| Crystal | Space group | Method | Formation energy [eV per atom] |
|---|---|---|---|
| Na₂BaSnS₄ | I-42d | r²SCAN+rVV10 | -1.42 |
| Mg₂Al₂SbSe₅ | R-3m | r²SCAN+rVV10 | -1.07 |